Calculated properties

compound & symmetry & functional & remark & result \\
\hline
Cs$_{2}$NaLi$_{3}$F$_{6}$ & C2 & HSE & doubtful & orientationally averaged effective hole mass (harmonic average) 1.627 m₀ \\
AlGaSe$_{5}$ & I-4 & AM05 & doubtful & orientationally averaged effective hole mass (harmonic average) 0.696 m₀ \\
Pb$_{5}$HgSe$_{3}$Te$_{3}$ & P3m1 & revTPSS & - & orientationally averaged effective hole mass (harmonic average) 0.349 m₀ \\
ordered BeZn$_{0.5}$Cd$_{0.5}$Te$_{2}$ & Pc & r²SCAN & - & orientationally averaged effective hole mass (harmonic average) 0.346 m₀ \\
RaSr$_{2}$Se$_{3}$ & P-3m1 & GGA-PBEsol & - & orientationally averaged effective hole mass (harmonic average) 0.415 m₀; Hill shear modulus 25.27 GPa; E$_{VRH}$ 63.17 GPa; stiffness matrix element C11 72.27 GPa; stiffness matrix element C12 22.29 GPa \\
NaInGa$_{2}$S$_{4}$ & I4/m & HSE & - & orientationally averaged effective hole mass (harmonic average) 1.679 m₀; Hill shear modulus 9.51 GPa; E$_{VRH}$ 25.87 GPa; ω$_{max}$(Γ) of the simulation cell 384.8 cm⁻¹; polycrystalline Poisson's ratio ν (Hill average) 0.360 \\
Pb2Sn2Se2STe & Cm & r²SCAN & doubtful & orientationally averaged effective hole mass (harmonic average) 0.144 m₀ \\
Be2Ge2PAs3 & C2 & r²SCAN & - & orientationally averaged effective hole mass (harmonic average) 0.206 m₀ \\